Compound & Case & Method & Wiberg bond order from Sb to the ligand's amine N & Lowest Wiberg bond order from Sb to hydroxide & Highest Wiberg bond order from Sb to hydroxide \\
\hline
[Sb(C$_{2}$H$_{4}$NO$_{2}$)(OH)$_{3}$]⁻(aq) & seesaw, singlet, ligand bound by 1 amine N; ligand, in any protonation state: glycinate & ωB97M-V/SMD//B3LYP-D4 with no outer waters & 0.27 & 0.59 & 0.70 \\